Calculated properties

HSE06 hybrid DFT run on LaCu2F6 (C2/m), (010) surface, 4.1 Å film (remark: doubtful) finished: electron affinity χ = 4.5 eV